DFT results

PET-OMat-S (machine-learned potential) predicts that MoRuRhSi [I4/mmm, No. 139] has a Debye temperature from elastic constants of 514.8 K.

PET-MAD-S 1.6+D3(BJ) (machine-learned potential) predicts that CaThBr6 [C2/m, No. 12] has a cell volume per atom of 35.6 Å³ per atom.

DFT (PBEsol) gives Ca5NbO6 [C2/m, No. 12] (uniaxial strain ε = -1.2% along [100]) a cell volume per atom of 12.7 Å³ per atom.

Stillinger-Weber (force field) gives CdZn3TeSSe2 [Amm2, No. 38] a vt (polycrystal) of 2.437 km s⁻¹ and a Debye temperature from elastic constants of 279.4 K.